DFT results

Within r2SCAN, Ag6(AsF6)F6 (R-3, rhombohedral) is found to have a vibrational free energy at 50 K of 38 meV per atom, a vibrational free energy at 100 K of 33 meV per atom, a vibrational free energy at 200 K of 10 meV per atom, a vibrational free energy at 298 K of -22 meV per atom, a vibrational free energy at 600 K of -160 meV per atom and a vibrational free energy at 1000 K of -402 meV per atom. Within r2SCAN+U, Mn5CrO8 (C2/m, monoclinic) is found to have a vibrational free energy at 50 K of 67 meV per atom, a vibrational free energy at 100 K of 66 meV per atom, a vibrational free energy at 200 K of 59 meV per atom, a vibrational free energy at 298 K of 44 meV per atom, a vibrational free energy at 600 K of -37 meV per atom and a vibrational free energy at 1000 K of -199 meV per atom. Within r2SCAN, KNdPdO3 (C2/m, monoclinic) is found to have a vibrational free energy at 50 K of 49 meV per atom, a vibrational free energy at 100 K of 47 meV per atom, a vibrational free energy at 200 K of 34 meV per atom, a vibrational free energy at 298 K of 11 meV per atom, a vibrational free energy at 600 K of -96 meV per atom and a vibrational free energy at 1000 K of -296 meV per atom. Within r2SCAN, YPdGa2 (Cmcm, orthorhombic) is found to have a vibrational free energy at 50 K of 25 meV per atom, a vibrational free energy at 100 K of 21 meV per atom, a vibrational free energy at 200 K of -1 meV per atom, a vibrational free energy at 298 K of -34 meV per atom, a vibrational free energy at 600 K of -178 meV per atom and a vibrational free energy at 1000 K of -430 meV per atom.